compound, symmetry, system, theory, remark, result
Pt2Sn3, #194, r²SCAN geometry, r²SCAN + Boltzmann transport with a constant mean free path, "this method missed its lab check; the bands' parts of the mean Hall coefficient nearly cancel, so unequal scattering could change even its sign; so anisotropic that a polycrystal's value can lie far from the mean", "initial slope dρ_H/dB of the ordinary Hall resistivity for B ∥ a at 295 K (negative if electron-like) 0.024 ×10⁻¹⁰ m³/C; low-field ordinary RH (295 K, H ∥ c) 0.623 ×10⁻¹⁰ m³/C; orientationally averaged weak-field ordinary Hall coefficient at 295 K 0.224 ×10⁻¹⁰ m³/C"
"freestanding corundum-type Ga2O3 (α phase, R-3c) nanosheet with (0001) faces and a thickness of 6 cation layers", -, "top and bottom surfaces each with 1 H2O added per 22 Å², Miller indices of the 5.0 × 5.0 × 13.4 Å cell", one-shot HSE06 on r²SCAN+rVV10 orbitals and geometries, not checked against measurements; sensitive to the arrangement of H; the k-mesh can miss a band edge, bulk-referenced electron affinity (average of the two surfaces) 4.19 eV
"bare Si(100), with buckled dimers (p(2×2))", -, "reaction SiCl4 → SiCl3* + Cl* (dissociative adsorption), cell area 1.18 nm²", transition-state theory on HSE06-D3(BJ)//r²SCAN+rVV10, r2SCAN+rVV10 missed its lab check on barriers, decadic logarithm of the rate of passage over the barrier (s⁻¹ per empty site) starting from gas at 1 Torr and 400 °C 4.2; log10 of the rate constant (s⁻¹) for reaction from the adsorbed state at 100 °C 9.3; log10 of the rate constant (s⁻¹) for reaction from the adsorbed state at 200 °C 9.9; log10 of the rate constant (s⁻¹) for reaction from the adsorbed state at 300 °C 10.3; log10 of the rate constant (s⁻¹) for reaction from the adsorbed state at 400 °C 10.6
step from cyclo[C(CHCH)CHCHCHCH]* and O* (initial state) to cyclo[C(CHCH)CCHCHCH]* and OH* (final state) on the Ir(211) facet, -, -, rev-vdW-DF2, this method missed its lab check, ΔE‡ from the separately adsorbed reactants 1.92 eV
reaction Mo(N(CH3)2)* → Mo(CH3NCH2)* + H* on Mo(110), -, -, harmonic transition-state theory on optB88-vdW//rev-vdW-DF2, the same calculation in rev-vdW-DF2 missed its lab check on barriers, log10(kf/s⁻¹) at 200 °C 5.8; log10(kf/s⁻¹) at 300 °C 7.0; log10(kf/s⁻¹) at 400 °C 7.9; base-10 logarithm of the per-site reverse rate constant in s⁻¹ at 300 °C and unit coverages 0.7
am-InGaZnO4, -, "O atom (bonded to 1 In, 1 Ga and 1 Zn; 2.82 Å from the defect) at an O vacancy holding one H (charge -1; as H on metal; the missing O was bonded to 1 Ga and 2 Zn; nearest metals Ga at 1.7 Å, Zn at 1.9 Å, Zn at 2.1 Å, Ga at 3.2 Å and Ga at 3.6 Å)", LAK on r²SCAN geometries, "such values missed their lab check; a learned potential made the glass; it may ionize in a larger cell; metals trap two of the electrons, and in HSE06 such forms are almost never as stable as charge +1", C_Q (e²qQ/h) of ¹⁷O 4.69 MHz
"bare cubic TaN(100), distorted", -, "methoxo(methyl)bis(methylcyclopentadienyl)hafnium adsorbed, surface cell area 1.54 nm²", r²SCAN+rVV10, not checked against measurements; a structure isn't fully relaxed; its electronic state is in doubt; the ideal slab's distortion is peculiar to this cell, "energy of molecular adsorption, with negative values meaning bound -2.33 eV"
baddeleyite-type HfO2, -, "substitutional Ir on the Hf site (IrHf), μ_tot(q = -4) = 1 μB, μ_tot(q = -5) = 0 μB, q = -4 in a metastable atomic configuration", r2SCAN, it has rearranged away from the named sites; one charge is never the lowest (negative U); the host also self-traps holes; such energies were too low in their lab check, "Eem^vert (h⁺ capture, initial q = -5) 2.58 eV"
"SiMe2(NMe2)2 adsorbed on dried amorphous SiO2, with strained, exposed Si and 1.4 free OH per nm²", -, "adsorbed without dissociation, 0.69/nm²", ωB97M-V//r²SCAN+rVV10, "the same calculation in r2SCAN+rVV10 missed its lab check; one small patch, and a learned potential made the glass; the surface is metastable, as it has a lower form", adsorption energy (negative if bound) -1.97 eV
transfer of one N(CH3)2 group from adsorbed Nb(N(CH3)2)5 to the Si-terminated NbSi2(10-12) surface to leave adsorbed Nb(N(CH3)2)4, -, -, r²SCAN+rVV10//rev-vdW-DF2, the same calculation in rev-vdW-DF2 missed its lab check; an earlier saddle may be higher, Ea from the adsorbed reactant 0.14 eV; transition-state energy relative to the gas-phase reactant -0.86 eV
monoclinic ZrO2, -, "oxygen divacancy (VO–VO), charge -1, spin 1/2, on the O site with 4 Zr at a mean 2.21 Å and the O site with 4 Zr at a mean 2.21 Å, about Ci symmetry, nucleus: Zr with 6 O at 2.05 to 2.29 Å, 3.36 Å from the atom with the most spin, mean of 2 alike", DD-PBE0 on HSE06 geometries, not checked against measurements, ⁹¹Zr nuclear quadrupole coupling constant (NQCC) -31.6 MHz
wurtzite AlN, P63mc, "Y on Al's site next to a vacancy of Al, net spin 1 μB at charge -2 and 0 μB at charge -3, in a metastable form at charge -3", DD-r²SCAN, "such barriers missed their lab check, and real ones can be far lower", Marcus barrier height for electron trapping at the defect with charge -2 0.92 eV; Marcus barrier for valence-band hole capture by the -3 charge state 1.19 eV
β-Si3N4, P63/m, "Rh on Si's site, net spin 1 μB at charge -2 and 0 μB at charge -3, in a metastable form at charge -2", HISS, one charge is never the lowest (negative U); the spin is unsure; a lower electronic state was found; one vibration describes it poorly; such values missed their lab check, "Huang–Rhys S of the final charge state -2 after a vertical transition at the geometry of charge state -3 55; accepting-mode phonon energy ħΩ for charge state -2, along the -2/-3 configuration coordinate 34 meV; Huang–Rhys S of the final charge state -3 after a vertical transition at the geometry of charge state -2 25; accepting-mode phonon energy ħΩ for charge state -3, along the -2/-3 configuration coordinate 40 meV"
Ti-substituted Si site in an a-SiO2 stack with Mo(110) electrodes on both sides and 1.8 more O per square nanometre, -, "interface 1, 2.5 Å from the electrode's outermost plane, site with 4 O neighbours, 8.9×10¹³ per cm²", r2SCAN, one site in one model; includes another atom's leaving its site, "electron transfer to the electrode from the defect (QTAIM/Bader), number of electrons -0.49; shortest bond length of the Ti atom, to O 1.87 Å; net atomic charge of Ti from Bader analysis 1.76 e"
one Li atom on free-standing monolayer 1H-WSe2 with O in place of one Se of the upper face, -, -, r²SCAN+rVV10, not checked against measurements, "energy barrier for penetration through the sheet from above, measured from the landing site 3.99 eV; through-sheet diffusion barrier from below, starting at the landing site 3.46 eV"
Ru(0001) surface with a 1/4 ML p(2×2) oxygen adlayer in hcp hollow sites, -, "Co atom (bonded to 10 C) of intact adsorbed CoCp2, adsorbed at an areal density of 0.99/nm²", r²SCAN on r²SCAN+rVV10 geometries, -, "Bader charge on Co in the ground state 0.71 e; final-state Bader charge of Co, including the core-hole charge 0.56 e; change in adsorbate Bader electron population from the ground state to the core-hole state (overestimates electron transfer) 1.12"
a-InGaZnO (In:Ga:Zn = 1:2:1), -, "O atom (bonded to 1 Ga and 2 Zn; 3.43 Å from the defect) at an O vacancy (charge 0; the missing O was bonded to 1 Ga and 3 Zn; nearest metals Zn at 1.5 Å, Zn at 1.6 Å, Zn at 1.6 Å, Ga at 2.7 Å and In at 3.5 Å)", r2SCAN, such values missed their lab check; a learned potential made the glass, C_Q (e²qQ/h) of ¹⁷O 3.44 MHz; quadrupolar asymmetry parameter ηQ 0.74
reaction SiH4* + F* → SiH3* + HF* on Mo/Si-terminated tetragonal MoSi2(110), -, -, harmonic transition-state theory on RPBE//rev-vdW-DF2, -, "common logarithm of the rate constant of the forward reaction in s⁻¹ per site, at 200 °C and unit coverages 1.3; common logarithm of the rate constant of the forward reaction in s⁻¹ per site, at 300 °C and unit coverages 3.3; common logarithm of the rate constant of the forward reaction in s⁻¹ per site, at 400 °C and unit coverages 4.7; base-10 logarithm of the per-site reverse rate constant in s⁻¹ at 300 °C and unit coverages 10.6"
gaseous GeH2(NH3)⁺, -, "doublet, cation of: amminedihydridogermanium", ωB97X-D3(BJ), -, Ge partial atomic charge (Hirshfeld) 0.49 e; Hirshfeld partial charge of each terminal H ligand at the Ge center 0.00 e; Hirshfeld charge on the NH3 ligand 0.50 e; net Hirshfeld spin population at the Ge site 0.80; Hirshfeld spin population of each monatomic H ligand on the central Ge 0.07; Hirshfeld spin population on coordinated ammonia 0.06
amorphous In-Ga-Zn oxide (In:Ga:Zn = 1:3:6), -, "O atom (neighbours Ga at 1.82 Å (which has 4 O), Zn at 1.92 Å (2 O), In at 2.07 Å (5 O); 3.2 Å from the defect) at an O vacancy (charge +1; the missing O was bonded to 1 Ga and 3 Zn; nearest metals Zn at 1.7 Å, Zn at 1.7 Å, Zn at 2.5 Å, Ga at 2.8 Å and Zn at 3.1 Å)", r2SCAN, a learned potential made the glass; this form is never the stable one in HSE06, atomic s spin population ρs in the PAW sphere 0.005 electrons; p-electron spin moment of the atom within its PAW sphere 0.038 electrons
"La:AlN (layered hexagonal, held planar, 8.33 cat.% La, full dopant columns along [0001])", -, "Al44La4N48 supercell, zero stress", r²SCAN+rVV10, -, effective coordination number (ECN) of Al 4.7; mean Al bond length 1.962 Å; effective coordination number (ECN) of La 4.5; mean La bond length 2.342 Å; effective coordination number (ECN) of N 4.5; mean N bond length 1.966 Å
"Sc-doped layered hexagonal AlN (50% of cation sites, layers held flat)", -, "in-plane lattice fixed to that of wurtzite (0001) at -3% biaxial strain, one Al24Sc24N48 special quasirandom structure", r²SCAN+rVV10, -, volume per cation site 21.33 Å^3; unit-cell c/a ratio 1.392; mean of the two in-plane normal stresses (positive in tension) -32.5 GPa
CoSi2, -, "(113) face, CaF₂ structure, non-reconstructed, cut off-axis from (111), complete Si–Co–Si sandwich atop each terrace, step-edge termination with the third lowest PBEsol energy midway between the Si-rich and Co-rich limits, fewest neighbors on Co (4), 1 fewer Si per edge repeat than bulk and terraces account for", RPBE on rescaled PBEsol geometries, not checked against measurements, work function Φ 3.97 eV
bare (0001) surface of α-Al2O3, -, "P atom (bonded to 3 H, and to Al of the surface) of intact adsorbed PH3, adsorbed at an areal density of 0.73/nm²", r²SCAN ΔSCF on r²SCAN+rVV10 geometries, not checked against measurements, P 2p3/2 binding energy shift relative to P bonded to 3 H in gas-phase PH3 0.72 eV; initial-state contribution to the P 2p3/2 core-level shift relative to P bonded to 3 H in gas-phase PH3 1.91 eV; core-hole screening part of the P 2p3/2 CLS relative to P coordinated to 3 H in an isolated PH3 molecule -1.19 eV
the reaction CH2CHCH* + O* → CH2CCH* + OH* on Cu(111), -, -, optB88-vdW//rev-vdW-DF2, the same calculation in rev-vdW-DF2 missed its lab check, ΔE‡ from the separately adsorbed reactants 1.09 eV
Cl⁻ + CHFCl⁺ ion-pair channel of gas-phase CHFCl2 under electron impact, -, -, r²SCAN-D4//ωB97X-D3(BJ), not checked against measurements, thermodynamic threshold (T = 0 K) 8.24 eV
gaseous TeBr, -, -, PBE0-D3(BJ), spin-orbit coupling is treated only roughly, "Te-Br bond length (central atom to ligand) 2.456 Å; IAO atomic charge at the Te center 0.18 e; q_Bader(Te), central atom 0.32 e"
ZrSiO4, I41/amd, "F on O's site, charge +1, atom: Si with 3 O at 1.59 Å and 1 F at 1.68 Å, 1.7 Å from the defect", HSE06 ΔSCF on r²SCAN geometries, such values missed their lab check; the frozen core may make Si's shifts 10 to 20% too large, ΔBE(Si 2p) vs. defect-free bulk 1.29 eV
ferroelectric o-phase (Pca21) Hf0.5Zr0.5O2 (111) layer between two grounded Ru (0001) contacts, -, "hcp ruthenium strained onto a cation-ordered film of 6 cation planes, sharp-interface monodomain model, P relative to the cubic CaF₂-type structure, 1/2 hydrogen atom inserted per terminal cation at the upper interface, polarized from top to bottom", r²SCAN+rVV10, not checked against measurements, normal component of the electric field within the film (negative if directed against the polarisation) 0.9 MV/cm
Al-doped monoclinic HfO2 (P21/c) with Al on 6.25% of cation sites and charge-compensating vacancies on 1.56% of O sites, -, "εxx = εyy = -1% referred to the polar phase's (111) plane, this phase's own lowest-energy orientation, one SQS realization, Hf30Al2O63", PBEsol, not checked against measurements; the monoclinic phase is strongly distorted, calculated VBM–CBM gap (counting any defect levels) 4.32 eV
polar Pca2₁ phase of ZrO2 with 6.25 cat.% In and compensating vacancies on 1.56% of O sites, -, "(001) film, -2% epitaxial strain, one Zr30In2O63 SQS supercell", HSE06 on r²SCAN+rVV10 geometries, not checked against measurements, calculated VBM–CBM gap (counting any defect levels) 4.95 eV
reaction Ti(N(CH3)2)4(g) + Si2H6(g) → TiSi2(s) + 4 CH3NCH2(g) + 5 H2(g), -, -, RPBE//rev-vdW-DF2, "this method missed its lab check, putting depositions too far uphill", "ΔE_elec of reaction 3.86 eV; thermodynamic driving force as ΔG of reaction at 200 °C, each gas at 1 bar -1.18 eV; thermodynamic driving force as ΔG of reaction at 300 °C, each gas at 1 bar -2.07 eV; thermodynamic driving force as ΔG of reaction at 400 °C, each gas at 1 bar -2.97 eV"